* ordered ZnS<sub>0.5</sub>Se<sub>0.5</sub> (P3m1, no. 156): PW91 calculated direct gap E<sub>g</sub>,dir 1.513 eV